compound & space group & functional & calculated band gap [eV] \\
\hline
Cs3BiO & P31 & r²SCAN+rVV10 & 0.99 \\
Hf₂NaN₃ & P6₃/mmc & DFT-r2SCAN & 2.30 \\
pyrochlore Mn₂Lu₂O₇ & - & DFT-r2SCAN & 1.87 \\
Cu₄Ir₂Cs₂P₅ & I4/mmm & DFT-PBEsol & 0.00 \\